Calculated properties

When intermetallic MgZrRhAl in #216 is calculated with DFT (r2SCAN), the rms atomic displacement of magnesium per Cartesian direction at 298 K is 0.089 Å, the rms atomic displacement of zirconium per Cartesian direction at 298 K is 0.068 Å, the rms atomic displacement of rhodium per Cartesian direction at 298 K is 0.074 Å and the rms atomic displacement of aluminum per Cartesian direction at 298 K is 0.079 Å.

We ran r²SCAN+rVV10 on Ba6Te5Se in #12 and found that its rms atomic displacement of barium per Cartesian direction at 298 K is 0.114 Å, its rms atomic displacement of tellurium per Cartesian direction at 298 K is 0.115 Å and its rms atomic displacement of selenium per Cartesian direction at 298 K is 0.118 Å.

We ran DFT (r2SCAN) on barium silver gold sulfide (BaAgAuS2) in #67 and found that its rms atomic displacement of silver per Cartesian direction at 298 K is 0.155 Å, its rms atomic displacement of barium per Cartesian direction at 298 K is 0.132 Å, its rms atomic displacement of gold per Cartesian direction at 298 K is 0.131 Å and its rms atomic displacement of sulfur per Cartesian direction at 298 K is 0.126 Å.

We ran DFT (r2SCAN) on AuBe5-type ZrNi5 in #216 and found that its rms atomic displacement of zirconium per Cartesian direction at 298 K is 0.066 Å and its rms atomic displacement of nickel per Cartesian direction at 298 K is 0.077 Å.

We ran r²SCAN+U on Cr2(PO4)I in #14 and found that its rms atomic displacement of chromium per Cartesian direction at 298 K is 0.089 Å, its rms atomic displacement of phosphorus per Cartesian direction at 298 K is 0.067 Å, its rms atomic displacement of oxygen per Cartesian direction at 298 K is 0.091 Å and its rms atomic displacement of iodine per Cartesian direction at 298 K is 0.114 Å.

We ran r²SCAN+rVV10 on AgIn4SbSe8 in #160 and found that its rms atomic displacement of silver per Cartesian direction at 298 K is 0.164 Å, its rms atomic displacement of indium per Cartesian direction at 298 K is 0.144 Å, its rms atomic displacement of antimony per Cartesian direction at 298 K is 0.140 Å and its rms atomic displacement of selenium per Cartesian direction at 298 K is 0.129 Å.

We ran DFT (r2SCAN) on zinc tin oxide (Zn2SnO4) in #65 and found that its rms atomic displacement of zinc per Cartesian direction at 298 K is 0.086 Å, its rms atomic displacement of tin per Cartesian direction at 298 K is 0.063 Å and its rms atomic displacement of oxygen per Cartesian direction at 298 K is 0.084 Å.

When RaAl4S7 in Pmn21 is calculated with DFT (r2SCAN), the rms atomic displacement of radium per Cartesian direction at 298 K is 0.144 Å, the rms atomic displacement of aluminum per Cartesian direction at 298 K is 0.098 Å and the rms atomic displacement of sulfur per Cartesian direction at 298 K is 0.107 Å.

We ran DFT (r2SCAN) on molybdenum iron germanide (MoFeGe) in #216 and found that its rms atomic displacement of molybdenum per Cartesian direction at 298 K is 0.053 Å, its rms atomic displacement of iron per Cartesian direction at 298 K is 0.055 Å and its rms atomic displacement of germanium per Cartesian direction at 298 K is 0.060 Å.

We ran DFT (r2SCAN) on barium zinc silicide (BaZnSi) in #194 and found that its rms atomic displacement of barium per Cartesian direction at 298 K is 0.104 Å, its rms atomic displacement of zinc per Cartesian direction at 298 K is 0.098 Å and its rms atomic displacement of silicon per Cartesian direction at 298 K is 0.098 Å.

We ran DFT (r2SCAN) on dysprosium cobalt gallium selenide (Dy3CoGaSe7) in #173 and found that its rms atomic displacement of dysprosium per Cartesian direction at 298 K is 0.100 Å, its rms atomic displacement of cobalt per Cartesian direction at 298 K is 0.109 Å, its rms atomic displacement of gallium per Cartesian direction at 298 K is 0.094 Å and its rms atomic displacement of selenium per Cartesian direction at 298 K is 0.095 Å.

We ran r²SCAN+U+rVV10 on cesium chromium bromide (Cs3Cr2Br9) in #194 and found that its rms atomic displacement of cesium per Cartesian direction at 298 K is 0.161 Å, its rms atomic displacement of chromium per Cartesian direction at 298 K is 0.125 Å and its rms atomic displacement of bromine per Cartesian direction at 298 K is 0.148 Å.

When orthoferrite TmFeO3 is calculated with r²SCAN+U, the rms atomic displacement of thulium per Cartesian direction at 298 K is 0.068 Å, the rms atomic displacement of iron per Cartesian direction at 298 K is 0.062 Å and the rms atomic displacement of oxygen per Cartesian direction at 298 K is 0.075 Å.

When titanium iron silicide (TiFe4Si3) in #123 is calculated with DFT (r2SCAN), the rms atomic displacement of titanium per Cartesian direction at 298 K is 0.050 Å, the rms atomic displacement of iron per Cartesian direction at 298 K is 0.050 Å and the rms atomic displacement of silicon per Cartesian direction at 298 K is 0.057 Å.

We ran DFT (r2SCAN) on Nd4N2Se3 in #15 and found that its rms atomic displacement of neodymium per Cartesian direction at 298 K is 0.083 Å, its rms atomic displacement of nitrogen per Cartesian direction at 298 K is 0.085 Å and its rms atomic displacement of selenium per Cartesian direction at 298 K is 0.096 Å.

We ran DFT (r2SCAN) on strontium phosphide (SrP3) in #12 and found that its rms atomic displacement of strontium per Cartesian direction at 298 K is 0.106 Å and its rms atomic displacement of phosphorus per Cartesian direction at 298 K is 0.097 Å.